First-principles data

Pb2FeNbO6 (#123) | DFT-PBEsol (remark: doubtful) | V/N 12 Å^3/atom